Calculated properties

DFT-r2SCAN run on Fe7Co intermetallic [R-3m], (0001) surface plane, Fe termination above Fe, Fe and Fe finished: E_vac − EF = 3.8 eV
DFT-HSE06 run on wurtzite gallium nitride, In–P defect pair (In_{Ga}–P_{N}) finished: total magnetization for charge state q = +2 = 0 μ_B, total magnetization for charge state q = +1 = 1 μ_B, total magnetization for charge state q = 0 = 0 μ_B
r²SCAN with HSE06 band edges run on Na2Cu4S3 (sodium copper sulfide) [C2/m], substitutional N on the S site, Wyckoff position 4i (0.35, 0, 0.46), at the chemical potential limit that most favours the defect finished: energy of defect formation with the Fermi level at the gap centre = 3.04 eV
r²SCAN+rVV10 with HSE06 band edges run on RbAgSe4 [P212121], As on Se's site, site 4a at 0.14 0.36 0.82, in the growth that favours it most finished: energy of defect formation with the Fermi level at the gap centre = 0.90 eV
DFT-r2SCAN run on monoclinic lanthanum tantalate(100) surface, O termination above LaO, from the bulk band edges finished: E_vac − E_CBM = 2.3 eV
DFT-r2SCAN run on Fe3Ni2 intermetallic [Immm], (001) surface plane, Fe termination above Ni, Fe and Ni finished: Fe surface-atom displacement along the outward normal, referenced to the slab center = -0.21 Å
DFT-r2SCAN run on YSc5In6 intermetallic [Immm], (011) surface plane, half a plane of Y termination above In finished: specific surface energy = 1.4 J/m2
DFT-r2SCAN run on diopside-type CaMgGe2O6(110) surface, O termination above Mg finished: O surface-atom displacement along the outward normal, referenced to the slab center = 0.04 Å